Simulation summary

cubic Cl6 Fr2 K1 Y1 [Fm3̄m] | RS-DDH | computed energy gap: 8.05 eV
orthorhombic Nb1 O6 Pb2 Sc1 [Amm2] | PET-OMAD-S (machine-learned potential) | cell volume per atom: 13.7 A^3/atom
orthorhombic Cu2 Nb1 Ta3 W2 [Pmm2] | HISS+SOC | computed energy gap: 0.00 eV
monoclinic ordered PbSi₀.₅Ge₁.₅ [Cm], at 2 GPa | DFT (r2SCAN) | first-shell Ge bond distance (max.): 2.711 Å | ΔV/V0: -3.526 %